Computed values

| formula | symmetry | system | method | remark | ballistic-limit G/W (chemical potential shift Δμ = -0.2 eV) [G₀/nm] | ballistic-limit G/W (chemical potential shift Δμ = -0.1 eV) [G₀/nm] | ballistic-limit G/W (chemical potential shift Δμ = +0.1 eV) [G₀/nm] | ballistic-limit G/W (chemical potential shift Δμ = +0.2 eV) [G₀/nm] |
|---|---|---|---|---|---|---|---|---|
| platinum (Pt) | Fm$\bar{3}$m, no. 225 | unsupported (111) film with a thickness of 1.36 nm, made, number of atomic layers: 6, T: 300 K, transport axis: [10$\bar{1}$] | PBEsol + non-self-consistent spin-orbit coupling | not checked against measurements | 30.7 | 29.3 | 24.6 | 22.6 |